{"compound": "Mg34HgZnSe36", "space_group": "P-3m1", "method": "the study of doping limits (r2SCAN+rVV10, against HSE06's band edges)", "Fermi-level limit for hole doping, measured upward from the top of the valence band [eV]": 0.06, "upper limit of the Fermi level under n-type doping, measured down from the CBM [eV]": 1.23, "lower of the n-type and p-type doping limits [eV]": 0.06}
{"compound": "Ni25Pr4", "space_group": "R-3m, No. 166", "method": "r²SCAN", "atomic volume [A^3/atom]": 13.2}
{"compound": "PtCu3", "space_group": "Pm-3m", "system": "(111) surface, slab: large", "method": "r²SCAN", "DFT-r2SCAN H2O adsorption energy [eV]": -0.34, "DFT-r2SCAN NH3 adsorption energy [eV]": -0.80, "adsorption energy of H2O relative to that of NH3 at the r²SCAN level [eV]": 0.45}
{"compound": "V2MgO4", "space_group": "I4_1/amd, No. 141", "system": "(1 2 1) surface", "method": "r²SCAN", "remark": "may be polar", "E_surf [J m-2]": 1.67}
{"compound": "Ti4Pd3CaO12", "space_group": "Im-3, No. 204", "method": "r²SCAN", "E_form [eV per atom]": -2.46}
{"compound": "LuScZrWRu4", "space_group": "R3m", "method": "r²SCAN", "E_form [eV per atom]": -0.48}
{"compound": "Sc3AsSe3", "space_group": "I4_132, No. 214", "method": "r2SCAN+rVV10", "shear modulus of elasticity [GPa]": 43, "elastic modulus [GPa]": 106}
{"compound": "CsCuHfS3", "space_group": "Cmcm", "method": "r2SCAN+rVV10", "shear modulus of elasticity [GPa]": 32, "elastic modulus [GPa]": 79}
{"compound": "HfGa3LaCa2Si2O14", "space_group": "C2, No. 5", "method": "HSE", "remark": "without LO-TO splitting", "maximum zone-center phonon frequency (no LO-TO splitting) [cm-1]": 989}
{"compound": "TlCu6Pd25S14", "space_group": "Cm", "system": "(001) surface", "method": "RPBE", "E_ads(H) from RPBE [eV]": -0.01}
{"compound": "Ac2MgTiS6", "space_group": "P21/c", "system": "(010) surface", "method": "r2SCAN+rVV10", "IP [eV]": 6.34}
{"compound": "CoLaGe", "space_group": "P4/nmm, No. 129", "method": "r²SCAN", "shear modulus of elasticity [GPa]": 36, "elastic modulus [GPa]": 90}
{"compound": "NpNaO3", "space_group": "Pnma, No. 62", "method": "r²SCAN", "largest atomic magnetic moment [Bohr magnetons]": 1.75, "saturation magnetisation μ_0M_s [T]": 0.33, "energy change from FM to the most stable non-FM ordering [meV per magnetic atom]": 9}
{"compound": "Y7Te8I5", "space_group": "P1, No. 1", "method": "r2SCAN+rVV10", "atomic volume [A^3/atom]": 37.3}
{"compound": "V2Ti3Si3", "space_group": "P6_3/mcm, No. 193", "method": "GGA-PBEsol", "E_form [eV per atom]": -0.81}
{"compound": "SnCu2BaSeS3", "space_group": "Ama2, No. 40", "method": "r²SCAN", "E_form [eV per atom]": -0.94}